DFT results

BaIr [No. 62]
functional: BEEF-vdW
formation energy: -0.26 eV/atom

VNi2Al3(110) [No. 123], 3.9 Å thick layer
functional: WC
density of states within about 0.2 eV of the Fermi level: 0.700 states/eV per atom

Ti8In(100) [No. 139], 8.9 Å thick layer
functional: r2SCAN+D3(BJ)-ATM
density of states within about 0.2 eV of the Fermi level: 1.469 states/eV per atom

As4Se3SBr4 [No. 8]
functional: rVV10
hole mass (harmonic mean over directions): 1.875 m_e
energy of mixing from AsSBr and AsSeBr in the P21/m structure: 1.160 meV/atom

Sc4Co3Ga [P4/mmm], neutral Co-on-Ga antisite, 32-atom cell, from the pure elements
functional: BEEF-vdW
remark: doubtful: it includes the strain energy of another functional's geometry
formation energy: 0.55 eV

Ti2Pt3(001) [No. 63], 6.9 Å thick layer
functional: PBEsol
work function: 4.50 eV

Sc4CoZnGa2 [No. 166]
functional: PBEsol
density of states within about 0.4 eV of the Fermi level: 0.566 states/eV per atom
spin polarisation near the Fermi level: 4.29 %
largest spin moment on one atom: 0.933 μB

HfGa7 [No. 225]
functional: HSE12s
density of states within about 0.4 eV of the Fermi level: 0.398 states/eV per atom